r²SCAN run on Sc5Pt9Si7 (P-6) finished: mean atomic volume = 15.9 A^3/atom
r²SCAN run on tetragonal Ti₄FeIr₃ (I4/mmm) finished: mean atomic volume = 14.6 A^3/atom